[DFT-PBEsol] H diffusion along the Σ5 (210)[001] symmetric tilt grain boundary in fcc Cu (remark: the same calculation in r2SCAN missed its lab check): E_m of interstitial H along [001] = 0.23 eV, E_m of interstitial H along [1-20] = 0.41 eV
[RPBE] H diffusion along the coincidence interface of Rh(111) with TiN(001), 16:11 coincidence cell, rotation angle 4.3°, TiN strained by 2.4% and -0.8% (remark: the same calculation in r2SCAN missed its lab check; an idealized interface): E_m of interstitial H along [-101] = 0.25 eV, E_m of interstitial H along [1-21] = 0.25 eV
[RPBE] H diffusing along the Σ11 (113)[1-10] STGB of fcc Ag (remark: the same calculation in r2SCAN missed its lab check): E_m of interstitial H along [1-10] = 0.09 eV, E_m of interstitial H along [33-2] = 0.14 eV